- CsInV2O7 (P2/c): DFT (r2SCAN) largest on-site spin moment 0.000 Bohr magnetons
- CdHgTe2 (P3m1): Stillinger-Weber (force field) volume 33.8 A^3/atom
- wurtzite GaN (P63mc), +3% biaxial strain in the (11-20) plane, other dimensions held: GW (G0W0 from PBE) calculated band-gap energy 2.46 eV [experiment: unstrained GaN (2H, P63mc): band gap 3.39 eV (direct)]
- orthorhombic Ta-Ni-Al compound Ta$_{4}$NiAl$_{11}$ (C222): DFT-PBE volume 15.6 A^3/atom